## HgC4N2H4Br2 (C2/m), (100) face, 17.9 Å film
DFT (PBEsol) results
ionization energy: 5.82 eV

## Y2Cu2GeSn (P3m1)
MACE-MPA-0 (machine-learned potential) results
ΔEf: -0.64 eV atom⁻¹

## InPt2Sc (P4/mmm)
DFT (PBEsol) results
volume: 17.3 Å³ per atom

## Nb3Mo (P4/mmm), neutral Mo vacancy, 32-atom cell, Mo-rich
r²SCAN+rVV10 results
ΔEf: 3.27 eV

## HfW2 (P63/mmc), Ta substituting for W (6-fold site), 1 in 24
DFT (r2SCAN) results
ΔE_sub: 0.17 eV

## indium monobismuthide (P-6m2), (11-20) face, 5.1 Å film
hybrid DFT (HSE06) results
remark: doubtful
vacuum work function: 3.64 eV

## Zn5Ba (Cmcm), Zn-site Cd (site 2 of 3), 1 in 20
DFT (r2SCAN) results
length of lattice vector a: 10.80 Å
b: 8.337 Å
c-axis lattice parameter: 5.348 Å
⟨d⟩ from the doped site to its 8 NNs: 2.729 Å
relative change in volume per atom: 2.231 %

## GaHf4C2Se (P-6m2)
DFT (r2SCAN) results
near-Fermi-level density of states (DOS, window half-width ≈ 0.4 eV): 0.232 states/eV per atom

## WCoPt (Imm2), neutral W-on-Co antisite, 27-atom cell
DFT (r2SCAN) results
mean outward relaxation of the nearest neighbours around the defect: 0.015 Å
largest atomic shift in the host crystal: 0.083 Å

## Al2GaCa2 (C2/m)
PET-OMat-S (machine-learned potential) results
ΔEf: -0.34 eV atom⁻¹

## WSiC2 (R3m), (11-20) surface, 4.6 Å film
DFT (r2SCAN) results
surface energy γ: 2.06 J m⁻²

## PtZrHfSe6 (P3m1), Se-site P (site 6 of 6), 1 in 24
r²SCAN+rVV10 results
ΔE_sub: 0.91 eV

## Cd5Se3Te2 (Cm)
DFT (r2SCAN) results
length of lattice vector a: 7.723 Å
b: 4.458 Å
c-axis lattice parameter: 18.37 Å

## Ni3RhSr2Sb4 (C222), Ni-site Pd (4-fold site), 1 in 9
r²SCAN+SOC results
near-Fermi-level density of states (DOS, window half-width ≈ 0.4 eV): 0.572 states/eV per atom

## Ruddlesden-Popper Ba2ZrO4 (I4/mmm), Cs substituting for Ba, 1 in 10
MACE-MPA-0 (machine-learned potential) results
ΔE_sub: 3.22 eV

## Cu2UP2 (P-3m1), (11-20) face, 5.8 Å film
hybrid DFT (HSE06) results
ionization energy: 4.16 eV